Crystal	Space group	Case	Theory	Result
AuNaS2	Amm2	NSP calculation	DFT-HSE06	calculated least direct gap 1.81 eV; density 5.01 g/cm³
Cs2C14O4	P-1	-	r²SCAN+rVV10	volume 15.0 Å³ per atom